Calculated properties

With r2SCAN meta-GGA, we obtain for tin atom replacing iridium at the Σ3 [1-10](112) symmetric tilt grain boundary in IrAl of CsCl type (solute on the Ir site 1.4 Å away from the interface plane, boundary area of 0.88 nm² per solute atom) (remark: not checked against measurements) a segregation energy from a substitutional site in bulk IrAl (negative if bound) of -1.61 eV.